Calculated properties

DFT (r2SCAN) predicts that SnS-type monolayer SnS (strained by -2% along armchair and clamped along zigzag, atoms relaxed from a polar structure) (remark: not checked against measurements) has a 2D stress in the armchair direction (tensile positive) of -0.29 N/m and a zigzag-direction 2D stress (positive in tension) of -0.34 N/m.

DFT (r2SCAN) gives an O atom (bonded to 2 In, 1 Ga and 1 Zn; 3.68 Å from the defect) at an O vacancy holding one H (charge +1; as H on metal; the missing O was bonded to 4 In; nearest metals In at 2.0 Å, In at 2.3 Å, In at 2.6 Å, In at 2.6 Å and In at 3.5 Å) in amorphous In-Ga-Zn-O (In:Ga:Zn = 4:1:1) (remark: such values missed their lab check; a learned potential made the glass) a ¹⁷O NMR quadrupolar coupling parameter C_Q of -1.63 MHz and a quadrupolar asymmetry parameter η_Q of 0.20.